Simulation summary

At the r2SCAN meta-GGA level, SrEuS<sub>2</sub> (space group R-3m) shows a volume of 26.6 Å³ per atom.
At the GGA-PBE level, TmPd4In3 (space group Im-3m, cubic) shows a bulk modulus of 109 GPa.